{"formula": "orthorhombic Ni2Si", "sg": "Pnma", "case": "interstitial H (H_{i}) diffusion, no tunneling, direction unspecified", "xc": "r²SCAN + harmonic transition-state theory", "remark": "not checked against measurements; reaching this path from the most stable site may cost more", "diffusivity of deuterium relative to protium at 100 °C": 0.95, "diffusivity of deuterium relative to protium at 400 °C": 0.81, "diffusivity of deuterium relative to protium at 800 °C": 0.75}
{"formula": "orthorhombic ZrSi2", "sg": "Cmcm", "case": "interstitial H (H_{i}) diffusion, no tunneling, direction unspecified", "xc": "r²SCAN + harmonic transition-state theory", "remark": "not checked against measurements; most of the impurity would be trapped at vacancies, so a measured diffusivity would be lower", "diffusivity of deuterium relative to protium at 100 °C": 0.56, "diffusivity of deuterium relative to protium at 400 °C": 0.65, "diffusivity of deuterium relative to protium at 800 °C": 0.68}
{"formula": "hexagonal Pd2Si", "sg": "P-62m", "case": "interstitial H (H_{i}) diffusion, no tunneling, direction unspecified", "xc": "r²SCAN + harmonic transition-state theory", "remark": "not checked against measurements", "diffusivity of deuterium relative to protium at 100 °C": 0.51, "diffusivity of deuterium relative to protium at 400 °C": 0.65, "diffusivity of deuterium relative to protium at 800 °C": 0.69}
{"formula": "Au", "sg": "Fm-3m", "case": "H migration by the interstitial mechanism, no tunneling", "xc": "r²SCAN + harmonic transition-state theory", "remark": "this method missed its lab check on activation energies", "diffusivity of deuterium relative to protium at 100 °C": 0.69, "diffusivity of deuterium relative to protium at 400 °C": 0.71, "diffusivity of deuterium relative to protium at 800 °C": 0.71}
{"formula": "hexagonal Ti2AlC", "sg": "P6_3/mmc", "case": "interstitial H (H_{i}) diffusion, no tunneling, direction unspecified", "xc": "r²SCAN + harmonic transition-state theory", "remark": "not checked against measurements", "diffusivity of deuterium relative to protium at 100 °C": 0.63, "diffusivity of deuterium relative to protium at 400 °C": 0.73, "diffusivity of deuterium relative to protium at 800 °C": 0.73}
{"formula": "Mo2C", "sg": "Pbcn", "case": "H migration by the interstitial mechanism, no tunneling, direction unspecified", "xc": "r²SCAN + harmonic transition-state theory", "remark": "not checked against measurements", "diffusivity of deuterium relative to protium at 100 °C": 1.45, "diffusivity of deuterium relative to protium at 400 °C": 0.95, "diffusivity of deuterium relative to protium at 800 °C": 0.81}